{"compound": "Mn2Ni", "space_group": "Pnma", "method": "r2SCAN", "net magnetic moment μ [Bohr magnetons per atom]": 0.0}
{"compound": "Sc4GeS2", "space_group": "I4_1/amd", "method": "r2SCAN", "net magnetic moment μ [Bohr magnetons per atom]": 0.0}